Calculated properties

formula, space group, case, method, Nb nearest-neighbour distance in bulk [Å], Löwdin partial charge of Nb in bulk material [e]
aluminum, Fm-3m, "substitutional Nb on the Al site at the 1/2⟨110⟩ 60° dislocation, b = 1/2⟨110⟩, line direction ⟨110⟩, slip plane (111), defect spacing of 8.5 Å along the line", DFT (PBEsol), 2.81, 0.10